[LDA] Nb2AlSb3 (space group P-4m2): density of states N(E) averaged over approximately E_F ± 0.4 eV = 0.304 states/eV per atom
[vdW-DF2] 6H-perovskite NaBa3Ru2O9, Mn substitutional on Ru, substitution level 1/4 (remark: not the ground state): total spin magnetic moment of the cell = 8.999 μB, largest single-site spin moment (m_max) = 1.932 μB
[r²SCAN] TiWO3 (space group C2/m): mean atomic volume = 11 Å³/atom
[r2SCAN+D3(BJ)] Ca3Ag3AsSb2 (space group P-62m), (10-10) surface, 19.0 Å film: E_vac − E_F = 3.1 eV
[PET-OMAD-S (machine-learned potential)] LuAg5 (space group C2/m) (remark: doubtful: it relaxed to a cell whose proportions differ from the given one's by over 8%): E_form = -0.1 eV per atom
[r2SCANh] La2NiPtO6 (space group C2/m), Ga substituting for Ni, 1 in 4 (remark: not the ground state; doubtful: the moment doesn't fit the electron count, so bands are partly filled on this k-mesh): calculated largest E_g near the Fermi energy = 2.186 eV, calculated gap between the highest occupied and lowest unoccupied levels = 0.000 eV, total spin magnetic moment of the cell = 5.5 μB, largest single-site spin moment (m_max) = 1.669 μB
[PET-MAD-S 1.6 (machine-learned potential)] BeZnSiGeAs4 (space group I-4): Voigt–Reuss–Hill shear modulus = 48.42 GPa, polycrystalline Young's modulus (Hill) = 118.3 GPa, elastic stiffness c11 = 115.1 GPa, elastic stiffness c12 = 48.14 GPa, elastic stiffness c13 = 48.52 GPa, elastic stiffness c33 = 116.1 GPa
[PBEsol] La4Zn2In (space group R-3m), (0001) surface, 8.4 Å film: E_vac − E_F = 2.4 eV
[PBEsol] CuTe2Se2 (space group C2/c): lowest Γ-point phonon frequency excluding acoustic modes (imaginary reported as negative) = 19.08 1/cm
[PBEsol] Ba2Au6ZnGa (space group R-3m), Si substitutional on Ga, substitution level 1/4: density of states N(E) averaged over approximately E_F ± 0.4 eV = 0.412 states/eV per atom
[PBEsol] SrNb6Sn6 (space group P6/mmm), neutral Sn vacancy (site 3 of 3), 26-atom cell: density of states N(E) averaged over approximately E_F ± 0.4 eV = 0.556 states/eV per atom
[HSE06] Bi3SeS3 (space group P21/m): density of states N(E) averaged over approximately E_F ± 0.4 eV = 0.209 states/eV per atom
[r2SCAN+D3(BJ)] RhTe6Br3 (space group R-3c), S substitutional on Br, substitution level 1/12: lattice parameter along the a axis = 14.74 Å, unit-cell edge length c = 9.795 Å, ⟨d⟩ from the doped site to its 2 NNs = 2.496 Å, ΔV_atom/V_atom = -0.788 %
[r2SCAN+SOC] CaScTiPt2 (space group I-4m2): E_form = -1.0 eV per atom
[HSE06] RbMnCl2Br (space group I4/mcm): calculated largest E_g near the Fermi energy = 5.257 eV, calculated gap between the highest occupied and lowest unoccupied levels = 5.257 eV, largest single-site spin moment (m_max) = 4.517 μB
[PBEsol] CaPd4Bi2 (space group P42/mnm), Sr substituting for Ca, 1 in 4: energy of substitution = -0.1 eV
[HSE06+D3(BJ)] ZrPt4S5Se5 (space group Cm): calculated E_gap = 1.0 eV
[PBEsol] RuAgF6 (space group P-31c), Co substitutional on Ru, substitution level 1/6: total spin magnetic moment of the cell = 17 μB, largest single-site spin moment (m_max) = 1.689 μB
[SevenNet-l3i5 (machine-learned potential)] ordered BaTa2.5Nb1.5O6 (space group Fmmm): K_0 = 171 GPa
[r2SCAN+rVV10] SrMg6Al2 (space group P4/mmm), neutral B at an interstitial site, 72-atom supercell, referenced to the pure elements: formation energy E_f = 1.0 eV
[PBEsol] ordered Zr0.25Ti0.75N (space group I4/mmm), B substitutional on N (next to 4 Ti and 2 Zr), substitution level 1/16: density of states N(E) averaged over approximately E_F ± 0.4 eV = 0.386 states/eV per atom
[HSE06] Sc4GaAl2N7 (space group Cm), Pb substitutional on Sc (site 3 of 4), substitution level 1/12 (remark: doubtful: it includes the strain energy of another functional's geometry): energy of substitution = 8.8 eV
[r²SCAN] Sr5BiAs2 (space group Fmmm), Si substitutional on As, substitution level 1/8: lattice parameter along the a axis = 12.15 Å, b lattice parameter = 12.21 Å, unit-cell edge length c = 14.88 Å, ⟨d⟩ from the doped site to its 8 NNs = 3.211 Å, ΔV_atom/V_atom = 0.256 %
[PBEsol] Mg4In2N (space group I41/amd), neutral vacant In site, 28-atom supercell: density of states N(E) averaged over approximately E_F ± 0.4 eV = 0.249 states/eV per atom